Computed values

B3LYP-D3(BJ) predicts that HF with trifluoroacetic acid, 230 °C, 1000 Pa (remark: the pressure is the additive's, beside 1,000 Pa of HF) has a helper's saddle energy on oxide of 0.26 eV.
B3LYP-D3(BJ) predicts that HF + O=C(O)C(F)F (260 °C, 10000 Pa) (remark: the pressure is the additive's, beside 1,000 Pa of HF) has a helper's saddle energy on oxide of 0.24 eV.